Computed values

When Hf5Tl2B8 (space group R-3m) is calculated with DFT-r2SCAN, the shear modulus μ is 105 GPa and the elastic modulus is 260 GPa.
We ran r2SCAN+rVV10 on Cs₁₄O₃Te₂ (space group #166) and found that its net magnetic moment μ is 0.00 Bohr magnetons per atom.
When O1-CoO₂ is calculated with r2SCAN+U+rVV10, the shear modulus μ is 44 GPa and the elastic modulus is 111 GPa.
We ran DFT-r2SCAN on the (213) surface of Pt3Sn (space group I4/mmm) and found that its E_surf is 1.25 J m-2.